Calculated properties

trigonal Ga2AlN2As [P3m1] / DFT (r2SCAN) (remark: doubtful) / intraband plasma frequency ωp (E ∥ c) 1.802 eV / product of resistivity and electron mean free path along the c direction 84.79 10⁻¹⁶ Ω m²
tetragonal BeCdPb2Bi4 [I-4] / SG4 / electronic density of states near the Fermi level (within about 0.2 eV) 0.252 states/eV per atom